* MoTe2, 2D sheet: LDA ionization potential (IP) 5.15 eV
* WS2, sheet, two layers, turned 180°, S over a hollow: optB88-vdW ionization potential (IP) 5.55 eV
* ordered GaSe0.5S0.5, 2D sheet, two layers, parallel, S over Ga: HSE06@PBE (remark: doubtful) ionization potential (IP) 5.90 eV
* MoS2, sheet: LDA ionization potential (IP) 6.16 eV
* GaS, 2D sheet: rSCAN ionization potential (IP) 6.62 eV
* ordered In0.5Ga0.5S, 2D sheet: HSE06 (remark: doubtful) ionization potential (IP) 7.09 eV
* Bi2Te2Se, 2D sheet: rSCAN ionization potential (IP) 5.62 eV
* CdBr2, 2D sheet, two layers, parallel, Br over Cd: LDA ionization potential (IP) 7.23 eV
* SnS2, 2D sheet, two layers, parallel, S over S: HSEsol ionization potential (IP) 7.36 eV
* PtSe2, 2D sheet, two layers, turned 180°, Se over a deeper Se: PBE+D3(BJ) (remark: doubtful) ionization potential (IP) 4.93 eV
* InSe, 2D sheet, two layers, turned 180°, Se over a hollow: optB86b-vdW ionization potential (IP) 5.77 eV
* InGaSSe, sheet, two layers, turned 180°, Se over In: PBE+D3(BJ) (remark: doubtful) ionization potential (IP) 6.21 eV
* WTe2, 2D sheet: LDA ionization potential (IP) 4.24 eV
* ZrSSe, 2D sheet, two layers, parallel, S over Se: HSE06@PBE (remark: doubtful) ionization potential (IP) 6.25 eV
* SnBiSbTe4, 2D sheet, two layers, parallel, Te over a deeper Te: PBEsol (remark: doubtful) ionization potential (IP) 4.82 eV
* SnZnTe2, sheet, two layers, parallel, Te over a hollow: PBE+D3(BJ) (remark: doubtful) ionization potential (IP) 5.60 eV
* MoSe2, sheet, two layers, parallel, Se over Se: PBE ionization potential (IP) 5.31 eV
* TiSe2, 2D sheet, two layers, parallel, Se over Ti: WC (remark: doubtful) ionization potential (IP) 6.00 eV
* InTe, 2D sheet, two layers, turned 180°, Te over In: optB86b-vdW ionization potential (IP) 5.21 eV
* ordered InSe0.5S0.5, 2D sheet: BLYP+D3(BJ) (remark: doubtful) ionization potential (IP) 5.78 eV
* LaLuGeI2, 2D sheet, two layers, turned 180°, I over Lu: PBEsol+D3(BJ) (remark: doubtful: the smearing may have much effect on the result) ionization potential (IP) 4.44 eV
* PtO2, 2D sheet, two layers, parallel, O over a deeper O: PBE+D3(BJ) ionization potential (IP) 6.96 eV
* Cd2PCl, 2D sheet: r2SCAN+D3(BJ) (remark: doubtful) ionization potential (IP) 4.41 eV
* SbGaSe2S, 2D sheet, two layers, turned 180°, Se over S: PBE+D3 (remark: doubtful) ionization potential (IP) 5.36 eV
* SnSSe, 2D sheet, two layers, turned 180°, Se over Sn: r2SCAN+D3(BJ) (remark: doubtful) ionization potential (IP) 6.64 eV
* Sb2SeTe2, sheet, two layers, turned 180°, Se over Te: r2SCAN+D3(BJ) (remark: doubtful) ionization potential (IP) 4.47 eV
* ordered GaTe0.5Se0.5, 2D sheet, two layers, parallel, Te over Ga: rev-vdW-DF2 (remark: doubtful) ionization potential (IP) 5.68 eV
* WSe2, sheet: LDA ionization potential (IP) 5.37 eV
* Sb2Te3, 2D sheet: PBE+D3(BJ) ionization potential (IP) 4.89 eV
* InS, sheet, two layers, turned 180°, S over S: PBE+D3(BJ) ionization potential (IP) 6.20 eV
* HfSe2, 2D sheet, two layers, turned 180°, Se over a hollow: optB86b-vdW ionization potential (IP) 6.21 eV
* Sb2Se3, 2D sheet, two layers, parallel, Se over Sb: revPBE+D3(BJ) ionization potential (IP) 5.06 eV